DFT results

PBE predicts that Na<sub>2</sub>In<sub>2</sub>GeS<sub>6</sub> in Cc, monoclinic (under uniaxial strain of +2.25% in the [100] direction, other dimensions fixed) has a strain-induced change in total energy of 1.296 meV per atom and a uniaxial stress (+ tensile, − compressive) of 0.798 GPa.